DFT results

BEEF-vdW gives ScPtCu [I4mm] (remark: doubtful: it includes the strain energy of another functional's geometry) a heat of formation of -0.73 eV per atom.
vdW-DF3-opt1 predicts that tetragonal MgTiTa [P4/nmm, #129] has a bulk modulus K of 82 GPa.
HSE predicts that triclinic K$_{4}$In$_{4}$As$_{3}$P [P1, #1] has a volume of 30.8 Å³/atom.
PET-MAD-S 1.6 (machine-learned potential) predicts that InGaAl3P5 (indium gallium aluminum phosphide) [Imm2] has a heat of formation of -0.61 eV per atom.
r²SCAN predicts that the (110) surface of cubic MnRuIrGe [F-43m, #216] (film 4.2 angstroms in thickness) (remark: doubtful) has a work function of 4.47 eV.
r²SCAN gives W at the Cr position in orthorhombic CrPtPdNi [F222, #22] (substitution level 1/8) (remark: doubtful) an electronic density of states near the Fermi level (within about 0.4 eV) of 0.886 states/eV per atom, a spin polarisation in the vicinity of the Fermi level of 10.71 %, a total spin moment m$_{s}$ of the cell of 1.652 μ_B and a highest spin magnetic moment among all atomic sites of 3.159 μ_B.
SevenNet-0 (machine-learned potential) gives monoclinic Ir$_{2}$O$_{2}$F$_{3}$ [C2/c, #15] a modulus of rigidity (Hill average) of 29.58 GPa, a polycrystalline Young's modulus (Hill) of 80.95 GPa, a Voigt-Reuss-Hill Poisson ratio ν$_{VRH}$ of 0.368, a longitudinal sound velocity v$_{l}$ (polycrystalline) of 3.930 km s⁻¹, a v$_{t}$ (polycrystal) of 1.794 km s⁻¹ and an elastic Debye temperature θ$_{D}$ of 261.4 K.
LDA gives the (001) surface of tetragonal Hf$_{3}$Nb$_{2}$C$_{3}$N$_{2}$ [I4/mmm, #139] (film 11.3 angstroms in thickness) an electronic density of states near the Fermi level (within about 0.2 eV) of 0.340 states/eV per atom.
GGA-PBEsol predicts that the (11-20) surface of CdHg3Te4 [R3m] (11.5 Å film) has an electron affinity (EA) of 4.37 eV.
HSE12s gives monoclinic Zr$_{3}$Nb$_{2}$CN$_{4}$ [Cm, #8] an electronic density of states near the Fermi level (within about 0.4 eV) of 0.298 states/eV per atom.
HSE gives the (11-20) surface of trigonal CdBiSb [P3m1, #156] (film 10.6 angstroms in thickness) (remark: doubtful) an electronic density of states near the Fermi level (within about 0.2 eV) of 0.314 states/eV per atom.
vdW-DF2 gives Ti at the Ca position in rhombohedral CaMgY$_{2}$Au$_{4}$ [R-3m, #166] (substitution level 1/4) an electronic density of states near the Fermi level (within about 0.4 eV) of 0.627 states/eV per atom.
HSE predicts that the (11-20) surface of rhombohedral calcium nitride hydride [R-3m, #166] (film 10.6 angstroms in thickness) has an electron affinity (EA) of 1.31 eV.
DD-RSH-CAM gives P at the S position (site 2 of 2) in rhombohedral ScBi$_{3}$S$_{6}$ [R-3, #148] (substitution level 1/24) a calculated largest E$_{g}$ near the Fermi energy of 1.186 eV, a calculated E$_{LUMO}$ − E$_{HOMO}$ of 1.089 eV, a total spin moment m$_{s}$ of the cell of 1 μ_B and a highest spin magnetic moment among all atomic sites of 0.452 μ_B.
SCAN+rVV10 gives a neutral Rh vacancy in trigonal Y$_{3}$Rh$_{2}$AuIn$_{3}$ [P31m, #157] (27-site supercell) an electronic density of states near the Fermi level (within about 0.4 eV) of 0.614 states/eV per atom.
r²SCAN gives the (110) surface of tetragonal Ir$_{4}$CoAl$_{5}$ [P4/mmm, #123] (film 6.3 angstroms in thickness) an electronic density of states near the Fermi level (within about 0.2 eV) of 0.464 states/eV per atom and a spin polarisation in the vicinity of the Fermi level of -14.78 %.
r²SCAN+SOC predicts that a neutral Al vacancy (8-fold site) in tetragonal RhPt$_{4}$Al$_{5}$ [P4/m, #83] (30-atom host supercell, chemical potentials taken from the elemental phases) (remark: doubtful: it includes the strain energy of another functional's geometry) has a ΔE$_{f}$ of 1.36 eV.
GGA-PBEsol gives Ru substituting for Fe (site 3 of 3) in Fe3Co3Ni4 [P3m1] (16.7% Ru) an electronic density of states near the Fermi level (within about 0.4 eV) of 1.172 states/eV per atom, a spin polarisation in the vicinity of the Fermi level of -36.26 %, a total spin moment m$_{s}$ of the cell of 26.45 μ_B and a highest spin magnetic moment among all atomic sites of 2.424 μ_B.
PET-MAD-S 1.6 (machine-learned potential) gives the (110) surface of tetragonal Sc$_{3}$AuIn$_{2}$ [P4/mmm, #123] (film 9.4 angstroms in thickness) an E$_{surf}$ of 1.12 J/m².
rev-vdW-DF2 gives the (11-20) surface of rhombohedral Sc$_{2}$BiS [R-3m, #166] (film 3.8 angstroms in thickness) (remark: doubtful: it includes the strain energy of another functional's geometry) an E$_{surf}$ of 0.85 J/m².
r²SCAN gives orthorhombic Cr$_{2}$Pd$_{2}$AgAu$_{3}$ [Fmmm, #69] an electronic density of states near the Fermi level (within about 0.4 eV) of 0.552 states/eV per atom, a spin polarisation in the vicinity of the Fermi level of 70.04 %, a modulus of rigidity (Hill average) of 46.56 GPa, a polycrystalline Young's modulus (Hill) of 125.8 GPa, a highest spin magnetic moment among all atomic sites of 3.914 μ_B and an energy relative to the composition-weighted average of CrPdAu$_{2}$ and CrPdAg$_{2}$ in their P4/mmm forms of -12.77 meV/atom.
optB88-vdW gives the (010) surface of monoclinic Ca$_{3}$Pt$_{4}$Si$_{2}$ [C2/m, #12] (film 6.4 angstroms in thickness) an electronic density of states near the Fermi level (within about 0.2 eV) of 0.501 states/eV per atom.
r²SCAN predicts that tetragonal Th$_{2}$Ge [I4/mcm, #140] has a volume of 28.0 Å³/atom.
GAM gives the (001) surface of WPt12 [Im-3] (7.4 Å film) a work function of 5.34 eV.